First-principles data

We ran harmonic transition-state theory on rev-vdW-DF2 on the reaction Rh(MeCp)(chd)* → Rh(chd)* + (MeCp)* on Rh(100) (chd: 1,3-cyclohexadiene) (remark: this method missed its lab check on barriers; the path may rise further; only an estimate, as no saddle converged) and found that its log₁₀(k_−1/s⁻¹), reverse step, per site with θ = 1 for each reacting adsorbate, T = 300 °C is -14.6 and its log₁₀ of the surface reaction probability per collision from the gas phase at 300 °C is 0.0.

When the reaction HI* → H* + I* on Mo(110) precovered with 6.2 Br per nm² (1.12 nm² cell) is calculated with harmonic transition-state theory on RPBE//rev-vdW-DF2 (remark: the saddle is mainly another motion than the bond's breaking), the log₁₀(k_−1/s⁻¹), reverse step, per site with θ = 1 for each reacting adsorbate, T = 300 °C is -5.2.

When dissociation of adsorbed Zn(C2H5)(acac) into adsorbed Zn(C2H5) and adsorbed acetylacetonate on the (0001) surface of Co (acac: acetylacetonate) is calculated with harmonic transition-state theory on RPBE//rev-vdW-DF2 (remark: the path may not begin at the reactant's pose; no saddle, as the path falls straight to the products), the log₁₀(k_−1/s⁻¹), reverse step, per site with θ = 1 for each reacting adsorbate, T = 300 °C is 7.1 and the log₁₀ of the surface reaction probability per collision from the gas phase at 300 °C is -12.9.

When the surface step SiH4* + Cl* → SiH3* + HCl* on the Ni/Si-terminated NiSi(111) surface at a preadsorbed Cl coverage of 6.9 nm⁻² (1.16 nm² cell) is calculated with harmonic transition-state theory on RPBE//rev-vdW-DF2 (remark: the surface itself rearranges; DFT didn't follow the whole path), the log₁₀(k_−1/s⁻¹), reverse step, per site with θ = 1 for each reacting adsorbate, T = 300 °C is -1.6.

We ran harmonic transition-state theory on optB88-vdW//rev-vdW-DF2 on the TiSi2(111) surface reaction SiHCl3* → SiHCl2* + Cl* (C54 structure, Si-terminated slab, 5.9 at./nm² of preadsorbed I) (1.36 nm² cell) (remark: the same calculation in rev-vdW-DF2 missed its lab check on clean surfaces' barriers; the surface itself rearranges; an adsorbed state may be short-lived; the layer has a lower arrangement that the search missed; only an estimate, as no saddle converged) and found that its log₁₀(k_−1/s⁻¹), reverse step, per site with θ = 1 for each reacting adsorbate, T = 300 °C is -1.2.

We ran harmonic transition-state theory on r2SCAN+rVV10//rev-vdW-DF2 on the reaction Ru(CH2CHCHCH2)(PhEt)* + O* → Ru(CH2CHCHCH)(PhEt)* + OH* on Ru(10-15) (PhEt: ethylbenzene) (remark: the same calculation in rev-vdW-DF2 missed its lab check on barriers; an adsorbate's ring lies on the surface, and has nearly left its metal; a lower path, on which other bonds change too, may exist; a much lower path may exist; further bonds break past the saddle) and found that its log₁₀(k_−1/s⁻¹), reverse step, per site with θ = 1 for each reacting adsorbate, T = 300 °C is -17.2.

We ran harmonic transition-state theory on optB88-vdW//rev-vdW-DF2 on SiIN(CH3)2* dissociation to SiN(CH3)2* and I* on Mo/Si-terminated t-MoSi2(110) (remark: the same calculation in rev-vdW-DF2 missed its lab check on barriers; the saddle has no imaginary mode on a rigid slab) and found that its log₁₀(k_−1/s⁻¹), reverse step, per site with θ = 1 for each reacting adsorbate, T = 300 °C is 12.3.

When HCHO(ad) → CH2(ad) + O(ad) on EtCp/Ir(111) (EtCp precoverage 1.9 × 10¹⁴ cm⁻²) (1.61 nm² cell) is calculated with harmonic transition-state theory on optB88-vdW//rev-vdW-DF2 (remark: the same calculation in rev-vdW-DF2 missed its lab check on clean surfaces' barriers; an adsorbed state may be short-lived), the log₁₀(k_−1/s⁻¹), reverse step, per site with θ = 1 for each reacting adsorbate, T = 300 °C is 3.2.